## PrOCl (praseodymium oxychloride) [#129], -1.5% isotropic strain within the (001) plane
DFT (LDA) results
strain normal to the (001) plane: 1.660 %

## NbWCN [#25], -3% isotropic strain within the (010) plane
DFT (r2SCAN) results
lowest optical phonon at the zone centre (negative if imaginary): 213.2 cm⁻¹